AlN(0001) surface terminated by NH2 on three quarters of the top Al and by NH3 on the remaining quarter, tetrakis(ethylmethylamido)hafnium adsorbed, 1.00 nm² cell by optB88-vdW//r2SCAN+rVV10 (remark: not checked against measurements; crowded by its periodic images; the polar slab has an unscreened field) → molecular E_ads, negative for exothermic adsorption -1.31 eV
amorphous Al2O3 surface with an OH density of 7.2 nm⁻², MoO2Cl2 adsorbed on a full inhibitor layer of ethanethiol (bound by EtSH + OH* → C2H5S* + H2O; 4.5 per nm²), less one molecule per cell,, 1.11 nm² cell by HSE06-D3(BJ)//r2SCAN+rVV10 (remark: not checked against measurements; one patch of a glass that a learned potential made; the slab has a lower form) → molecular E_ads, negative for exothermic adsorption -1.29 eV
pristine W(110), bis(diethylamino)silane adsorbed on a full inhibitor layer of (dimethylamino)trimethylsilane (bound by SiMe3(NMe2) → SiC5H14N* + ½ H2; 2.0 per nm²), 1.48 nm² cell by optB88-vdW//r2SCAN+rVV10 (remark: not checked against measurements; it binds more strongly between the inhibitors) → molecular E_ads, negative for exothermic adsorption -0.84 eV
Si(100) (2×1) reconstructed surface with every dimer atom capped by one H, RuO4 adsorbed, 1.18 nm² cell by HSE06-D3(BJ)//r2SCAN+rVV10 (remark: not checked against measurements; a lower, reacted state exists; an electron probably moves on adsorption) → molecular E_ads, negative for exothermic adsorption -0.34 eV
pristine Mo(110), bis(ethylbenzene)molybdenum adsorbed on a full inhibitor layer of 3-hexyne (bound by hexyne → C6H9* + ½ H2; 3.3 per nm²), less one molecule per cell,, 1.54 nm² cell by r2SCAN+rVV10 (remark: not checked against measurements; a structure isn't fully relaxed) → molecular E_ads, negative for exothermic adsorption -0.85 eV
monoclinic ZrO2(-111), hydroxylated (4.5 bridging OH per nm²), tricarbonyl(trimethylenemethane)ruthenium adsorbed on a full inhibitor layer of aniline (bound by aniline + OH* → C6H6N* + H2O; 2.3 per nm²), 1.33 nm² cell by rev-vdW-DF2//r2SCAN+rVV10 (remark: not checked against measurements) → molecular E_ads, negative for exothermic adsorption -0.71 eV
amorphous SiO2 surface with an OH density of 4.1 nm⁻², trimethoxy(phenyl)silane adsorbed, 1.45 nm² cell by rev-vdW-DF2//r2SCAN+rVV10 (remark: not checked against measurements; one patch of a glass that a learned potential made; the slab has a lower form) → molecular E_ads, negative for exothermic adsorption -1.38 eV
amorphous HfO2 with 6.7 OH per nm², MoO2Cl2 adsorbed on a full inhibitor layer of aniline (bound by aniline + OH* → C6H6N* + H2O; 4.2 per nm²), less one molecule per cell,, 1.19 nm² cell by optB88-vdW//r2SCAN+rVV10 (remark: not checked against measurements; includes a rearrangement of the surface; one patch of a glass that a learned potential made; the adsorbed precursor has a lower state, perhaps behind a barrier) → molecular E_ads, negative for exothermic adsorption -1.14 eV
amorphous Ta2O5 surface with an OH density of 4.7 nm⁻², bis(acetylacetonato)dioxomolybdenum adsorbed, 1.27 nm² cell by ωB97M-V//r2SCAN+rVV10 (remark: not checked against measurements; one patch of a glass that a learned potential made; the slab has a lower form) → molecular E_ads, negative for exothermic adsorption -1.93 eV
amorphous TiO2 surface with an OH density of 4.1 nm⁻², MoO2Cl2 adsorbed on a full inhibitor layer of acetylacetone (enol) (bound by Hacac + OH* → C5H7O2* + H2O; 2.0 per nm²), less one molecule per cell,, 1.46 nm² cell by ωB97M-V//r2SCAN+rVV10 (remark: not checked against measurements; a better pose may have been missed; one patch of a glass that a learned potential made) → molecular E_ads, negative for exothermic adsorption -1.08 eV
β-Si3N4(0001) with 6.0 OH and 6.0 NH per nm², carrying the product of O-H* + MoO2Br2 → O-MoO2Br* + HBr, H2 adsorbed, 1.50 nm² cell by ωB97M-V//r2SCAN+rVV10 (remark: not checked against measurements; the reference surface relaxed to a lower form; the slab has a lower form) → molecular E_ads, negative for exothermic adsorption -0.10 eV
clean TiN (100) facet, TiCl4 adsorbed on a full inhibitor layer of aniline (bound by aniline → C6H6N* + ½ H2; 4.5 per nm²), 1.78 nm² cell by r2SCAN+rVV10 (remark: not checked against measurements; its electronic state is in doubt; the adsorbed precursor has a lower state, perhaps behind a barrier) → molecular E_ads, negative for exothermic adsorption -0.43 eV
pristine Cu(111), tetrakis(dimethylamido)hafnium adsorbed on a full inhibitor layer of butanethiol (bound by BuSH → C4H9S* + ½ H2; 6.1 per nm²), 1.48 nm² cell by optB88-vdW//r2SCAN+rVV10 (remark: not checked against measurements) → molecular E_ads, negative for exothermic adsorption -0.71 eV
bare Ru(0001), tetrakis(dimethylamido)hafnium adsorbed on a full inhibitor layer of trichloro(propyl)silane (bound by Si(nPr)Cl3 → SiC3H7Cl* + 2 Cl*; 1.3 per nm²), less one molecule per cell,, 1.57 nm² cell by r2SCAN+rVV10 (remark: not checked against measurements; the inhibitors move aside, over an unknown barrier) → molecular E_ads, negative for exothermic adsorption -4.05 eV
Cu2O(100) with 5.6 bridging OH per 100 Å² (model for the native oxide on copper), (ethylcyclopentadienyl)(pyrrolyl)ruthenium adsorbed, 1.43 nm² cell by optB88-vdW//r2SCAN+rVV10 (remark: not checked against measurements) → molecular E_ads, negative for exothermic adsorption -1.22 eV
amorphous Si2N2O functionalized with NH2 at 1.7/nm², OH at 3.4/nm² and NH at 3.4/nm², methylsilane adsorbed, 1.18 nm² cell by HSE06-D3(BJ)//r2SCAN+rVV10 (remark: not checked against measurements; one patch of a glass that a learned potential made; the slab has a lower form) → molecular E_ads, negative for exothermic adsorption -0.48 eV